Within PBEsol ΔSCF on HSE06 geometries, an O atom (bonded to 2 Si at 1.64 Å with an angle of 134°; 2.7 Å from the defect's centre; 0.2 Å into the amorphous SiO2 from the interface) at a regular Si-Si bond with added H (charge +1; 1.2 Å into the Si from the interface) in a stack of (001) silicon with a nitrided SiO₂ dielectric (remark: atoms' shifts narrowly missed their lab check; one small model of the interface) is found to have a ΔBE(O 1s) vs. the interior mean of defect-free amorphous SiO₂ of -0.12 eV, an initial-state contribution to the O 1s core-level shift relative to the mean line position inside defect-free amorphous SiO₂ of 0.90 eV and a screening contribution to the O 1s binding-energy shift with respect to the average inside the a-SiO₂ without the defect of -1.02 eV.

Within transition-state theory on r2SCAN+rVV10, HfI4 adsorbed on a-Si₃N₄ surface bearing 4.3 NH₂ groups and 4.3 NH groups per nm² (lateral cell area: 1.16 nm²) (remark: not checked against measurements; includes a surface proton's move; one patch of a glass that a learned potential made; the slab has a lower form) is found to have an Arrhenius desorption activation energy of the intact molecule at 250 °C of 2.16 eV, a log10(A_des / s⁻¹) for molecular desorption at 250 °C of 18.4, a log10 of the rate constant for non-dissociative desorption in s⁻¹ at 150 °C of -7.3, a log10 of the rate constant for non-dissociative desorption in s⁻¹ at 250 °C of -2.4, a log10 of the rate constant for non-dissociative desorption in s⁻¹ at 350 °C of 1.0 and a log10 of the rate constant for non-dissociative desorption in s⁻¹ at 450 °C of 3.4.

A Zn atom (bonded to 4 O; 3.33 Å from the defect) at an O vacancy (charge 0; the missing O was bonded to 1 Ga and 3 Zn; nearest metals Zn at 1.3 Å, Zn at 1.6 Å, Zn at 1.8 Å, Ga at 2.3 Å and Zn at 3.3 Å) in a-GaZnO (Ga:Zn = 1:5) was studied in HSE06 on r2SCAN geometries (remark: such values missed their lab check; a learned potential made the glass), where its nuclear quadrupole coupling constant C_Q of ⁶⁷Zn equals 27.5 MHz.

Within B3LYP-D4/C-PCM with 12 explicit outer waters, the Pb(C₂H₄O₇P₂)(H₂O)²⁻ ion in water solution (pyramidal, with the ion at the apex, singlet, ligand bound by 3 phosphoryl O, protonated at alcohol O; ligand, in any protonation state: 1-hydroxyethane-1,1-diphosphonate) is found to have an average Pb–O(phosphoryl) bond length of 2.498 angstrom, a mean bond length ⟨Pb–Ow⟩ of 2.505 angstrom, a hydrogen-bond number NHB (donor: solute, acceptor: outer waters) of 1 and a no. of H-bonds accepted from outer H₂O of 10.

The band of the bend of SiH bonded to three Si (10 modes per cell) at the reacting site before the step Si-H* + Hf(NEtMe)4 → Si-Hf(NEtMe)3* + HNEtMe on hydrogen-terminated silicon (111) with one hydrogen atom on every surface atom (lateral cell size 1.2 nm²) was studied in PBEsol (remark: not checked against measurements), where its out-of-plane IR intensity per cell equals 0.0 km/mol.

An In atom (neighbours O at 2.07, 2.10, 2.21, 2.21 and 2.21 Å; nearest metal Ga at 3.01 Å; 4.43 Å from the defect) at an O vacancy (charge +1; the missing O was bonded to 1 Ga and 3 Zn; nearest metals Zn at 1.7 Å, Zn at 1.7 Å, Zn at 2.5 Å, Ga at 2.8 Å and Zn at 3.1 Å) in amorphous multicomponent oxide with In, Ga and Zn cations in a mole ratio of 1:3:6 was studied in r2SCAN (remark: a learned potential made the glass; this form is never the stable one in HSE06), where its s-projected atomic spin population (PAW sphere) equals 0.001 electrons, its p spin population ρp inside the atom's PAW sphere equals -0.001 electrons and its nd↑ − nd↓ in the atom's PAW sphere equals 0.000 electrons.

gaseous PbO (name: lead monoxide) was studied in binary-encounter-Bethe (BEB) theory on Hartree-Fock orbitals with an ωB97M-V threshold (remark: not checked against measurements; its ionization threshold is unsure; too low, as an outer core shell is left out), where its total electron ionization cross section at 10 eV equals 0.0952 Å², its total electron ionization cross section at 12 eV equals 0.687 Å², its total electron ionization cross section at 15 eV equals 1.61 Å², its total electron ionization cross section at 20 eV equals 2.96 Å², its total electron ionization cross section at 30 eV equals 4.60 Å² and its total electron ionization cross section at 50 eV equals 5.77 Å².

Within r2SCAN, a Ga atom (neighbours O at 1.82, 1.87 and 1.90 Å; nearest metal Ga at 2.99 Å; 2.2 Å from the defect) with the most spin in its sphere at interstitial H (charge 0; as a hydroxyl; nearest metals Ga at 2.2 Å, Ga at 2.6 Å, Ga at 2.7 Å, Ga at 2.7 Å and Ga at 2.7 Å) in Ga₂O₃ in the amorphous phase (remark: a learned potential made the glass; this form is never the stable one in HSE06) is found to have a s-projected atomic spin population (PAW sphere) of 0.166 electrons, a p spin population ρp inside the atom's PAW sphere of 0.144 electrons and a nd↑ − nd↓ in the atom's PAW sphere of 0.002 electrons.

Within r2SCAN, a C substitutional on O paired with a C substitutional on O in HZO (HfZrO₄) (Pc) (polar orthorhombic phase, Hf and Zr in alternate (001) planes, charge -2, on the O site with 2 Hf at 2.12 to 2.24 Å and 2 Zr at 2.15 to 2.26 Å and the O site with 2 Zr at 2.03 to 2.16 Å and 1 Hf at 2.13 Å, atom: C with 1 C at 1.52 Å, 3 Zr at 2.16 to 2.74 Å and 1 Hf at 2.24 Å, part of the defect) is found to have a QTAIM atomic charge of C in the ground state of -1.33 e.

an O vacancy in amorphous In-Ga-Zn oxide (In:Ga:Zn = 1:1:4) (156-atom sample no. 2) was studied in HSE06 (remark: a learned potential made the glass; not checked against measurements; corrected for the glass's own relaxation), where its long-range diffusion barrier relative to the most stable site, q = +2 equals 1.57 eV.

the gas-phase reaction SiI3OCH3 → SiIOCH3 + I2 was studied in r2SCAN+rVV10//PBE0-D3(BJ) (remark: the same calculation in ωB97M-V missed its lab check on main-group barriers; the saddle lies below the separated products), where its activation enthalpy of an individual reaction step at 298 K equals 265.0 kJ/mol.

the Ti(NH)F₃*-to-Ti(HF)NF₂* step over the N/Ti-terminated TiN(100) facet was studied in rev-vdW-DF2, where its transition-state N–H bond length for the bond being broken equals 2.98 angstrom, its F–H distance in the transition state, forming bond equals 0.94 angstrom, its rigid-slab imaginary frequency at the first-order saddle point, given as a positive number equals 189 cm⁻¹, its net QTAIM charge on the adsorbate in the transition state equals -0.79 e and its change in forward activation energy on including zero-point energy equals -0.02 eV.